formula & symmetry & case & functional & energy of substitution [eV] \\
\hline
Ta2W2Se7Te & #156 & Se-site I (ISe) (site 5 of 7), 1 out of 21 & PBE+D3(BJ) & 1.0 \\
Ti8C5 & #166 & C-site O (OC) (site 3 of 3), 1 out of 10 & r2SCAN meta-GGA & -4.0 \\